monoclinic Al3Ga2As2Sb3 (Cm) / DFT-LDA / formation energy from the elements -0.2 eV per atom
YNi2B2C (I4/mmm) / GGA-PBE (remark: doubtful: it includes the strain energy of another functional's geometry) / formation energy from the elements -0.5 eV per atom
monoclinic BiSbSe2Te (C2/m) / PBE+D3(BJ) / formation energy from the elements -0.3 eV per atom
ScTaO4 (I41md) / MACE-MPA-0 (machine-learned potential) / formation energy from the elements -3.3 eV per atom
rhombohedral Rb3KSe2Br6Cl6 (R3m) / r2SCAN+rVV10 (remark: doubtful: it includes the strain energy of another functional's geometry) / formation energy from the elements -1.3 eV per atom
TaPt3S8, sheet / WC (remark: doubtful: it includes the strain energy of another functional's geometry) / formation energy from the elements -0.5 eV per atom
CdI2-type hafnium disulfide, 2D form, layer number N = 1 / GGA-PBE (remark: doubtful: it includes the strain energy of another functional's geometry) / formation energy from the elements -1.6 eV per atom
monoclinic Al3GaIn2P3N3 (Cm) / SevenNet-0 (machine-learned potential) / formation energy from the elements -0.4 eV per atom
tetragonal AuCsCl3 perovskite / GGA-PBE / formation energy from the elements -1.1 eV per atom
orthorhombic GeAsSe (Pnna) / vdW-DF-cx (remark: doubtful: it includes the strain energy of another functional's geometry) / formation energy from the elements -0.1 eV per atom
rhombohedral GeSb2S2Te2 (R3m) / TPSS (remark: doubtful: it includes the strain energy of another functional's geometry) / formation energy from the elements -0.1 eV per atom
rhombohedral Al2AsBi (R3m) / PBE+D3(BJ) (remark: doubtful: it includes the strain energy of another functional's geometry) / formation energy from the elements 0.0 eV per atom
WGeSi (I4mm) / optB88-vdW / formation energy from the elements 0.0 eV per atom
hexagonal CoTiGe (P-62m) / PET-OMat-S (machine-learned potential) / formation energy from the elements -0.6 eV per atom
Sc4GaN5 (C2/m) / GGA-PBE (remark: doubtful: it includes the strain energy of another functional's geometry) / formation energy from the elements -1.6 eV per atom
rhombohedral SnSiGe2 (R3m) / PET-OMat-S (machine-learned potential) / formation energy from the elements 0.1 eV per atom